SiCl4 adsorbate on Ni/Si-terminated NiSi(111) with a preadsorbed iPr-dad density of 0.6 nm⁻² (1.54 nm² cell, iPr-dad: 1,4-diisopropyl-1,4-diazabutadiene) was studied in rev-vdW-DF2, where its d_Cl–Si of the adsorbed species equals 2.04 Å.
Within rev-vdW-DF2, a Si2Cl6 surface species on the silicon termination of C54-TiSi2(111) with CH3 preadsorbed at an areal density of 8.8 nm⁻² (1.36 nm² cell) (remark: the surface itself rearranges; may include a further rebuilding of the surface) is found to have a d_Cl–Si of the adsorbed species of 2.05 Å and a r(Si–Si) within the adsorbate of 2.35 Å.
SiCl4 adsorbed on the Si-terminated (110) face of Mo3Si after preadsorption of 3.7 N(CH3)2 species per nm² (1.35 nm² cell) was studied in rev-vdW-DF2 (remark: the search may have missed a lower arrangement of the layer), where its d_Cl–Si of the adsorbed species equals 2.04 Å.